compound	space group	method	formation energy [eV/atom]
SnAs2S	Pmn21	r2SCAN+rVV10	-0.25
Fe₅Ge₂Te₂	P3̄m1, #164	DFT (r2SCAN)	-0.03
C₂H₄OBr₂	P2₁2₁2, #18	r2SCAN+D4	-0.28
CrTiF₇	Imma, #74	r2SCAN+U	-3.31